Computed values

1. IrAgTeO6 (P-31c, trigonal): r2SCAN calculated E_gap 0.07 eV
2. Mn3C (Pnma, orthorhombic): r2SCAN calculated E_gap 0.00 eV
3. MgSrBaAs2 (Cmc21, orthorhombic): r²SCAN+rVV10 calculated E_gap 1.25 eV
4. FeCsF4 (P4/nmm, tetragonal): r²SCAN+U calculated E_gap 3.57 eV